Computed values

compound; space group; system; method; remark; result
monoclinic Al2BNP2; Cm; -; DFT (r2SCAN); doubtful; mean electron mass 0.32 m_e
rhombohedral HgCa4Se5; R-3m; -; r2SCAN-L; doubtful: it includes the strain energy of another functional's geometry; energy of formation -1.76 eV/atom
RuCo4Al5; Cmmm; -; DFT (r2SCAN); -; volume 11.7 Å³/atom
rhombohedral Sn2Ru3Nb2; R3m; -; hybrid DFT (HSE06); -; "lattice constant a 4.415 Å; lattice constant c 21.42 Å; density 10.01 g/cm³; mean distance to the nearest neighbour 2.658 Å; shortest distance from Nb to its first shell of neighbours 2.648 Å; longest distance from Nb to its first shell of neighbours 3.067 Å"
orthorhombic GaZnF5; Immm; -3% uniaxial strain along [100]; PET-MAD-S 1.6+D3(BJ) (machine-learned potential); -; volume 12.1 Å³/atom
cubic ordered Hf3Sn0.5Si0.5; Pm-3; -; r2SCAN+rVV10; -; density of states within about 0.2 eV of the Fermi level 1.121 states/eV per atom
tetragonal Ru5AgCo4; P4/mmm; -2% uniaxial strain along [100]; DFT (r2SCAN); -; "density of states within about 0.2 eV of the Fermi level 1.142 states/eV per atom; spin polarisation near the Fermi level -6.98 %"
cubic PtYb; Pm-3m; -; AM05; doubtful: the average over energy may be far from the value at the Fermi level itself, and can even change the other way; density of states within about 0.2 eV of the Fermi level 9.661 states/eV per atom